Computed values

compound	space group	system	functional	remark	result
Ga5Al2As4Sb3	R3m, rhombohedral	(10-10) plane strained biaxially by -0.5%	r2SCAN+D4	-	elastic strain energy 0.529 meV atom⁻¹; mean in-plane normal stress in the tension-positive convention -0.689 GPa
MgZnO2	P-4m2	+2% biaxial strain in the (001) plane, other dimensions held	r²SCAN	-	elastic strain energy 8.100 meV atom⁻¹; mean in-plane normal stress in the tension-positive convention 5.450 GPa
beta-Si3N4	P63/m	-2% uniaxial strain along [0001]	PET-OMat-S (machine-learned potential)	-	elastic strain energy 6.452 meV atom⁻¹; stress along the uniaxial loading direction (positive for tension) -9.893 GPa
Rb5AuI4	I4/mmm, tetragonal	(001) plane strained biaxially by +1.5%	r²SCAN	-	elastic strain energy 1.932 meV atom⁻¹; mean in-plane normal stress in the tension-positive convention 0.401 GPa
Cs2Cd2SSe2	C2/m, monoclinic	(100) plane strained biaxially by -2%	PBEsol	-	elastic strain energy 3.332 meV atom⁻¹; mean in-plane normal stress in the tension-positive convention -0.839 GPa
PtCl3I	C2/m, monoclinic	(001)-plane biaxial strain: +2.4%, cell clamped out of plane	rVV10	-	elastic strain energy 7.300 meV atom⁻¹; mean in-plane normal stress in the tension-positive convention 1.794 GPa
LiCuHfBr6	R3, rhombohedral	applied [1-100]–[0001] shear of +2.25%	r2SCAN+D3(BJ)	-	elastic strain energy 0.235 meV atom⁻¹; shear stress σs 0.125 GPa
Cs4BaSr3Bi4	I-42m	+1.6% biaxial strain in the (001) plane	PBEsol	-	elastic strain energy 1.551 meV atom⁻¹; mean in-plane normal stress in the tension-positive convention 0.307 GPa
As2Se3	C2/m	-3% uniaxial strain along [100]	r2SCAN+D3(BJ)	-	elastic strain energy 3.050 meV atom⁻¹; stress along the uniaxial loading direction (positive for tension) -1.415 GPa
ordered Mg0.4Cd0.6S0.6Se0.4	R3m, rhombohedral	(0001) plane strained biaxially by -1.5%	PBEsol	-	elastic strain energy 3.299 meV atom⁻¹; mean in-plane normal stress in the tension-positive convention -1.406 GPa
InGa5P5Sb	P3m1, trigonal	(0001)-plane biaxial strain: +2.4%, cell clamped out of plane	GFN1-xTB (tight binding)	-	elastic strain energy 13.07 meV atom⁻¹; mean in-plane normal stress in the tension-positive convention 3.459 GPa
silicon(II) sulfide (SiS)	Cmc21, orthorhombic	(010) plane strained biaxially by +1%	LDA	-	elastic strain energy 1.614 meV atom⁻¹; mean in-plane normal stress in the tension-positive convention 1.266 GPa
ordered CuIn0.5Al0.5S2	I-42m, tetragonal	-3% axial strain in the [001] direction	r2SCAN+D3(BJ)-ATM	-	elastic strain energy 3.000 meV atom⁻¹; stress along the uniaxial loading direction (positive for tension) -1.593 GPa
calcium metavanadate (CaV2O6)	C2/m, monoclinic	+0.5% axial strain in the [001] direction	rev-vdW-DF2	-	elastic strain energy 0.069 meV atom⁻¹; stress along the uniaxial loading direction (positive for tension) 0.321 GPa
stannous bromide (SnBr2)	C2/m, monoclinic	uniaxial strain ∥ [100]: +1.5%, transverse dimensions constant	rVV10	-	elastic strain energy 0.552 meV atom⁻¹; stress along the uniaxial loading direction (positive for tension) 0.367 GPa
tellurium(VI) oxide (TeO3)	R-3c, rhombohedral	(10-10) plane strained biaxially by -0.8%	PET-MAD-S 1.6 (machine-learned potential)	-	elastic strain energy 1.352 meV atom⁻¹; mean in-plane normal stress in the tension-positive convention -2.368 GPa
zincblende Si0.5Ge0.5	F-43m, cubic	(110) plane strained biaxially by +1.2%	PBEsol	-	elastic strain energy 3.361 meV atom⁻¹; mean in-plane normal stress in the tension-positive convention 2.161 GPa
Sn2Ge7Si3	P3m1, trigonal	applied [1-100]–[11-20] shear of +4.5%	SG4	-	elastic strain energy 4.566 meV atom⁻¹; shear stress σs 1.341 GPa
α-V2O5	Pmmn	+2.25% shear strain between [010] and [100]	MACE-MPA-0 (machine-learned potential)	doubtful: it relaxed to a cell whose proportions differ from the given one's by over 8%	elastic strain energy 0.874 meV atom⁻¹; shear stress σs 0.865 GPa
Si	Ia-3	-3% biaxial strain in the (001) plane, other dimensions held	r²SCAN	-	elastic strain energy 25.79 meV atom⁻¹; mean in-plane normal stress in the tension-positive convention -7.794 GPa
MgCd3S2Se2	R3m	+2% biaxial strain in the (0001) plane, other dimensions held	PET-OMat-S (machine-learned potential)	-	elastic strain energy 7.844 meV atom⁻¹; mean in-plane normal stress in the tension-positive convention 2.765 GPa
Sr2Mg2PdPtSi4	C222, orthorhombic	(100) plane strained biaxially by +2.25%	PET-OMat-S (machine-learned potential)	-	elastic strain energy 9.337 meV atom⁻¹; mean in-plane normal stress in the tension-positive convention 3.299 GPa
YScIn2N4	P2/m, monoclinic	(001)-plane biaxial strain: +2.4%, cell clamped out of plane	PET-OMat-S+D3(BJ) (machine-learned potential)	-	elastic strain energy 18.16 meV atom⁻¹; mean in-plane normal stress in the tension-positive convention 9.074 GPa
ZnTe	P6422	+2.25% uniaxial strain along [0001], other dimensions held	r²SCAN	-	elastic strain energy 3.861 meV atom⁻¹; stress along the uniaxial loading direction (positive for tension) 2.099 GPa